{"formula": "cubic tantalum metal", "sg": "Im3̄m, #229", "case": "W on Ta's site at the 1/2⟨111⟩ 71° mixed dislocation, slip vector 1/2⟨111⟩ on (110), line sense along ⟨111⟩, one defect per 8.5 Å of dislocation length", "xc": "DFT (PBEsol)", "remark": "the same calculation in r2SCAN missed its lab check", "Eb to the dislocation, positive if attractive [eV]": 0.06}
{"formula": "cubic germanium", "sg": "Fd3̄m, #227", "case": "interstitial O at the perfect screw dislocation, Burgers vector 1/2⟨110⟩, line along ⟨110⟩, core structure: glide set, reconstructed with a double period, one defect per 16.1 Å of line", "xc": "DFT (r2SCAN)", "remark": "this method missed its lab check in Si", "Eb to the dislocation (Eb > 0 attractive), EF − E_VBM = 0.05 eV [eV]": 1.28, "Eb to the dislocation (Eb > 0 attractive), EF − E_VBM = 0.15 eV [eV]": 1.28}
{"formula": "cubic gallium(III) phosphide", "sg": "F4̄3m, #216", "case": "interstitial Zn at the Ga core of the Lomer edge dislocation, Burgers vector 1/2⟨110⟩, line along ⟨110⟩, glide plane (001), core structure: 5/7 ring, one defect per 15.4 Å of line", "xc": "DFT (r2SCAN)", "remark": "this method missed its lab check in Si; may be much too strong, as the cell's other dislocations add to the shear; the crystal between the cell's cores is strongly sheared", "Eb to the dislocation (Eb > 0 attractive), EF − E_VBM = 0.34 eV [eV]": 1.74, "Eb to the dislocation (Eb > 0 attractive), EF − E_VBM = 1.14 eV [eV]": 2.12}
{"formula": "cubic silicon", "sg": "Fd3̄m, #227", "case": "Hf on Si's site at the 90° Shockley partial, Burgers vector 1/6⟨112⟩, line along ⟨110⟩, glide plane (111), core structure: glide set, with the double-period reconstruction, one defect per 15.4 Å of line", "xc": "HSE06 on r²SCAN geometries", "remark": "the same calculation in r2SCAN missed its lab check", "defect–dislocation binding energy for q = 0, positive for attraction [eV]": 1.19}